compound & case & method & remark & log10(net TOF / s⁻¹) at 150 °C, without competing reactions & log10(net TOF / s⁻¹) at 250 °C, without competing reactions & log10(net TOF / s⁻¹) at 350 °C, without competing reactions & log10(net TOF / s⁻¹) at 450 °C, without competing reactions \\
\hline
amorphous SiO2 with 4.1 OH per nm² & reaction O-H* + Mo(NtBu)2(NMe2)2 → O-Mo(NtBu)(NHtBu)(NMe2)2* (Mo(NtBu)2(NMe2)2 = bis(tert-butylimido)bis(dimethylamido)molybdenum), 1.45 nm² cell, gas at 10 Pa & transition-state theory on r²SCAN+rVV10 & this method missed its lab check on sticking probabilities; a lower path may exist; one patch of a glass that a learned potential made; the adsorbed and transition states count from slightly different forms of the surface; the product can fall back, so it assumes a further step that takes 1 s; the reference surface relaxed to a lower form; the slab has a lower form; with estimated vibrations & -1.0 & -4.9 & -7.5 & -9.3 \\